Simulation summary

HSE run on calcium-doped ZrO₂, monoclinic P21/c polymorph, 3.12% cation-site substitution, 1.56% of O sites vacant as compensation, σ = 0, single SQS configuration, Zr₃₁CaO₆₃ (remark: not checked against measurements) finished: ⟨ε∞⟩ = 4.45
r2SCAN+rVV10 run on P42/nmc tetragonal ZrO₂, In on 6.25% of cation sites, compensating O vacancies on 1.56% of O sites, Zr₃₀In₂O₆₃ SQS supercell, one configuration, matched to the polar phase's (001) plane at 0% biaxial strain, own lowest-energy orientation (remark: not checked against measurements) finished: ⟨ε∞⟩ = 5.03
HSE run on polar orthorhombic (space group No. 29) ZrO₂ co-substituted with Al (12.5% of cation sites) and Ge (6.25% of cation sites) plus compensating O-site vacancies (3.12% of O sites), σ = 0, single SQS configuration, Zr₂₆Al₄Ge₂O₆₂ (remark: not checked against measurements; the polar phase is strongly distorted) finished: ⟨ε∞⟩ = 4.36
HSE run on monoclinic (P21/c) Hf0.5Zr0.5O2 with V on 12.5% of the cation sites and compensating vacancies on 3.12% of the cation sites, stress-free, one quasi-random Zr14Hf13V4O64 cell (remark: not checked against measurements) finished: ⟨ε∞⟩ = 4.53
r2SCAN+rVV10 run on Ce-doped monoclinic ZrO₂ (P21/c) with 9.38% of cation sites substituted, σ = 0, single SQS configuration, Zr₂₉Ce₃O₆₄ (remark: not checked against measurements) finished: ⟨ε∞⟩ = 5.06
r2SCAN+rVV10 run on P42/nmc HfO₂ containing 3.12 cation% Si and non-compensating O vacancies on 1.56% of the O sublattice, σ = 0, single SQS configuration, Hf₃₁SiO₆₃ (remark: not checked against measurements; the cell is held, and may deform if free) finished: ⟨ε∞⟩ = 4.87
GGA-PBEsol run on tetragonal (P42/nmc) HfO2 with Sr on 6.25% of the cation sites and compensating vacancies on 3.12% of the O sites, clamped to the polar phase's (111) plane at +2% biaxial strain, in its own lowest orientation, one quasi-random Hf30Sr2O62 cell (remark: not checked against measurements; the tetragonal cell is distorted, and is tetragonal only on average) finished: ⟨ε∞⟩ = 4.99
GGA-PBEsol run on yttrium and phosphorus co-doped HfO₂, monoclinic P21/c polymorph, 9.38% and 9.38% of cation sites respectively, σ = 0, single SQS configuration, Hf₂₆Y₃P₃O₆₄ (remark: not checked against measurements) finished: ⟨ε∞⟩ = 4.64
GGA-PBEsol run on P42/nmc tetragonal ZrO₂, Ga on 6.25% of cation sites, compensating O vacancies on 1.56% of O sites, Zr₃₀Ga₂O₆₃ SQS supercell, one configuration, matched to the polar phase's (111) plane at +2% biaxial strain, own lowest-energy orientation (remark: not checked against measurements; the tetragonal cell is distorted, and is tetragonal only on average) finished: ⟨ε∞⟩ = 5.42
DFT-LDA run on polar orthorhombic (space group No. 29) Hf₀.₅Zr₀.₅O₂ co-substituted with La (12.5% of cation sites) and Si (6.25% of cation sites) plus compensating O-site vacancies (3.12% of O sites), σ = 0, single SQS configuration, Hf₁₃Zr₁₃La₄Si₂O₆₂ (remark: not checked against measurements) finished: ⟨ε∞⟩ = 5.06
r²SCAN run on cobalt-doped ZrO₂, monoclinic P21/c polymorph, 3.12% cation-site substitution, 1.56% of O sites vacant as compensation, σ = 0, single SQS configuration, Zr₃₁CoO₆₃ (remark: not checked against measurements) finished: ⟨ε∞⟩ = 4.84
r2SCAN+rVV10 run on indium and tantalum co-doped Hf₀.₅Zr₀.₅O₂, monoclinic P21/c polymorph, 3.12% and 3.12% of cation sites respectively, σ = 0, single SQS configuration, Hf₁₅Zr₁₅InTaO₆₄ (remark: not checked against measurements) finished: ⟨ε∞⟩ = 4.76
DFT-LDA run on P42/nmc tetragonal ZrO₂, Y on 6.25% of cation sites, compensating O vacancies on 1.56% of O sites, Zr₃₀Y₂O₆₃ SQS supercell, one configuration, matched to the polar phase's (111) plane at -2% biaxial strain, own lowest-energy orientation (remark: not checked against measurements) finished: ⟨ε∞⟩ = 5.52
GGA-PBEsol run on yttrium-doped Hf₀.₅Zr₀.₅O₂ in the polar Pca2_1 phase, Y on 18.8% of cation sites with compensating V_O on 4.69% of O sites, σ = 0, single SQS configuration, Hf₁₃Zr₁₃Y₆O₆₁ (remark: not checked against measurements; the polar phase is strongly distorted; a more distorted form of the stress-free polar phase is lower) finished: ⟨ε∞⟩ = 5.06
r2SCAN+rVV10 run on undoped tetragonal ZrO₂ (P42/nmc) with charge-uncompensated vacancies on 3.12% of O sites, lattice-matched to the (001) plane of the polar phase at -2% biaxial strain, in its own lowest-energy orientation, Zr₃₂O₆₂ supercell (remark: not checked against measurements) finished: ⟨ε∞⟩ = 5.60
HSE run on (La,Al):ZrO₂, tetragonal P42/nmc, 6.25% La plus 6.25% Al cation-site substitution with compensating vacancies on 3.12% of O sites, σ = 0, single SQS configuration, Zr₂₈La₂Al₂O₆₂ (remark: not checked against measurements; the tetragonal cell is distorted, and is tetragonal only on average) finished: ⟨ε∞⟩ = 4.57
GGA-PBEsol run on P42/nmc tetragonal HfO₂, Nd on 6.25% of cation sites, compensating O vacancies on 1.56% of O sites, σ = 0, single SQS configuration, Hf₃₀Nd₂O₆₃ (remark: not checked against measurements; the tetragonal cell is distorted, and is tetragonal only on average) finished: ⟨ε∞⟩ = 5.12
r²SCAN run on polar orthorhombic (Pca21) ZrO2 with Sr on 6.25% of the cation sites and compensating vacancies on 3.12% of the O sites, with the dopants filling adjacent cation planes in turn, normal to the polar phase's c axis, stress-free, Zr30Sr2O62 cell (remark: not checked against measurements) finished: ⟨ε∞⟩ = 4.90
r2SCAN+rVV10 run on tetragonal (P42/nmc) ZrO2 with Ge on 6.25% of the cation sites, clamped to the polar phase's (001) plane at +1% biaxial strain, in its own lowest orientation, one quasi-random Zr30Ge2O64 cell (remark: not checked against measurements; the tetragonal cell is distorted, and is tetragonal only on average) finished: ⟨ε∞⟩ = 4.95
r2SCAN+rVV10 run on P42/nmc tetragonal ZrO₂, Sr on 3.12% of cation sites, compensating O vacancies on 1.56% of O sites, Zr₃₁SrO₆₃ SQS supercell, one configuration, matched to the polar phase's (111) plane at +2% biaxial strain, own lowest-energy orientation (remark: not checked against measurements; the tetragonal cell is distorted, and is tetragonal only on average) finished: ⟨ε∞⟩ = 5.00
r2SCAN+rVV10 run on polar orthorhombic (Pca21) ZrO2 with Y on 12.5% of the cation sites and Mo on 6.25% of the cation sites, stress-free, one quasi-random Zr26Y4Mo2O64 cell (remark: not checked against measurements) finished: ⟨ε∞⟩ = 5.10
DFT-LDA run on P42/nmc tetragonal Hf₀.₅Zr₀.₅O₂, Sc on 6.25% of cation sites, compensating O vacancies on 1.56% of O sites, Hf₁₅Zr₁₅Sc₂O₆₃ SQS supercell, one configuration, matched to the polar phase's (001) plane at -3% biaxial strain, own lowest-energy orientation (remark: not checked against measurements) finished: ⟨ε∞⟩ = 5.38
DFT-LDA run on monoclinic (P21/c) Hf0.5Zr0.5O2 with Ga on 12.5% of the cation sites and Ta on 12.5% of the cation sites, stress-free, one quasi-random Hf12Zr12Ga4Ta4O64 cell (remark: not checked against measurements) finished: ⟨ε∞⟩ = 5.22
GGA-PBEsol run on monoclinic (P21/c) HfO2 with La on 6.25% of the cation sites and Ta on 6.25% of the cation sites, stress-free, one quasi-random Hf28La2Ta2O64 cell (remark: not checked against measurements) finished: ⟨ε∞⟩ = 5.02